Computed values

compound, case, method, remark, result
vacuum-separated ZrO2 (110) slab containing 8 cation planes and constructed from the non-centrosymmetric orthorhombic structure (space group Pca2_1), "polar axis c, with 3 × (O replaced by 2 F) on each face per 37 Å² cell", r²SCAN+rVV10, not checked against measurements; it may have no barrier to the lower form; only metastable, "Δd_1,2/d_bulk (cation layers counted from the higher-vacuum-level face) 10.8 %; Δd_2,3/d_bulk (cation layers counted from the higher-vacuum-level face) -2.8 %; Δd_3,4/d_bulk (cation layers counted from the higher-vacuum-level face) 5.9 %; Δd_4,5/d_bulk (cation layers counted from the higher-vacuum-level face) -3.1 %; Δd_5,6/d_bulk (cation layers counted from the higher-vacuum-level face) 4.0 %; Δd_6,7/d_bulk (cation layers counted from the higher-vacuum-level face) -2.3 %"
vacuum-separated HfO2 (111) slab containing 5 cation planes and constructed from the non-centrosymmetric orthorhombic structure (space group Pca2_1), "polar axis c, in-plane lattice relaxed, with areas as cut, with 1 × (OH⁻ added on the positive face and H⁺ added on the negative face) per 45 Å² cell", r²SCAN+rVV10, not checked against measurements, "cation interlayer relaxation Δd_1,2 vs. bulk (counted from the P+ surface) 1.5 %; cation interlayer relaxation Δd_2,3 vs. bulk (counted from the P+ surface) 1.0 %; cation interlayer relaxation Δd_3,4 vs. bulk (counted from the P+ surface) 1.4 %; cation interlayer relaxation Δd_4,5 vs. bulk (counted from the P+ surface) 0.9 %"